Computed values

compound; case; functional; surface energy [J/m²]
orthorhombic magnesium tin nitride; (100)-oriented surface, 8.9 Å slab; PET-OMat-S (machine-learned potential); 1.50